DFT results

compound, theory, Mo-S distance to the leaving ligand in the reactant [Å], total Wiberg-Mayer bond order to the leaving ligand, relaxed force constant of the bond that breaks [N/m], Bader charge on the leaving ligand in the reactant [e], electronic dissociation energy to unrelaxed fragments [kJ/mol]
gas-phase reaction MoF5(SMe) → MoF5 + SMe, PBE0-D3(BJ), 2.316, 1.22, 225, -0.08, 240